First-principles data

Compound  Symmetry  Functional  Elastic constant C44 [GPa]
rhombohedral BiSbTe3  #160  PET-MAD-S 1.6+D3(BJ) (machine-learned potential)  19.64